Computed values

Calculations on the (001) surface of Mg3Al14O24 [Cm] with r2SCAN+rVV10 yield a semilocal EA of 1.51 eV and an IE (semilocal DFT) of 6.90 eV.

Calculations on the (123) surface of Y5HfRh6 [Immm] with r2SCAN yield a surface energy per unit area of 1.40 J/m^2.